Compound	System	Method	Remark	Reaction enthalpy at 298 K [eV]
reaction Rh(C2H4)2(acac)(g) + 9 O2(g) → Rh(s) + 9 CO2(g) + 11/2 H2(g) + 2 H2O(g)	acac: acetylacetonate	ωB97M(2) with measured sublimation enthalpies	the same calculation in ωB97M-V missed its lab check	-38.22
reaction 3 Ir(CH2CHCH2)3(g) + 5 SiH4(g) → Ir3Si5(s) + 9 CH3CHCH2(g) + 11/2 H2(g)	-	ωB97M-V with measured sublimation enthalpies and rev-vdW-DF2's formation energy of the solid	this method missed its lab check	-11.82
the reaction Ru(dmpd)2(g) + 28 O3(g) → Ru(s) + 14 CO2(g) + 11 H2(g) + 28 O2(g)	dmpd: 2,4-dimethylpentadienyl	CCSD(T) with measured sublimation enthalpies	-	-100.25
reaction Ta(CH3O)5(g) + 2 SiH2Cl2(g) → TaSi2(s) + 5 CO(g) + 15/2 H2(g) + 4 HCl(g)	-	CCSD(T) with measured sublimation enthalpies and rev-vdW-DF2's formation energy of the solid	-	9.91
reaction MoOF4(g) + 3 HCOOH(g) → Mo(s) + 3 CO2(g) + H2O(g) + 4 HF(g)	-	ωB97M-V with measured sublimation enthalpies	this method missed its lab check	-0.68
reaction CoH(PF3)4(g) + 2 Al(CH3)2Cl(g) → CoAl(s) + Al(CH3)Cl2(g) + 4 PF3(g) + 2 CH3(g) + CH4(g)	-	ωB97M-V with measured sublimation enthalpies and rev-vdW-DF2's formation energy of the solid	this method missed its lab check	2.76
reaction Ti(CH3)2Cp2(g) + 2 SiH4(g) → TiSi2(s) + 6 C2H4(g)	-	ωB97M(2) with measured sublimation enthalpies and rev-vdW-DF2's formation energy of the solid	the same calculation in ωB97M-V missed its lab check	0.68
reaction Ti(CH3)2Cp2(g) + 17/2 [AlH(CH3)2]2(g) → Al3Ti(s) + 2 AlCp(g) + 12 Al(CH3)3(g) + 17/2 H2(g)	-	ωB97M-V with measured sublimation enthalpies and rev-vdW-DF2's formation energy of the solid	this method missed its lab check	6.13
reaction 2 Ru(acac)3(g) + 12 SiH2Cl2(g) → Ru2Si3(s) + 9 SiCl2(g) + 9 C2H2(g) + 12 CO(g) + 21 H2(g) + 6 HCl(g)	acac: acetylacetonate	ωB97M(2) with measured sublimation enthalpies and rev-vdW-DF2's formation energy of the solid	the same calculation in ωB97M-V missed its lab check	45.73
the reaction Ru(C6H6)(chd)(g) + SiH3CH3(g) → RuSi(s) + 13/6 C6H6(g) + 7/2 H2(g)	chd: 1,3-cyclohexadiene	ωB97M(2) with measured sublimation enthalpies and rev-vdW-DF2's formation energy of the solid	the same calculation in ωB97M-V missed its lab check	-1.09
the reaction Ir(CH2CHCH2)3(g) + 3/2 chd(g) → Ir(s) + 3/2 C6H6(g) + 3 CH3CHCH2(g)	chd: 1,3-cyclohexadiene	CCSD(T) with measured sublimation enthalpies	-	-2.12
reaction Ru(C6H6)(chd)(g) + AlCl3(g) + 1/2 H2(g) → RuAl(s) + 2 C6H6(g) + 3 HCl(g)	chd: 1,3-cyclohexadiene	ωB97M-V with measured sublimation enthalpies and rev-vdW-DF2's formation energy of the solid	this method missed its lab check	0.47